Task: estimate the HSE06+D3 result for SiSbTe3 (space group R-3, #148).
Answer: atomic volume 32.4 A^3/atom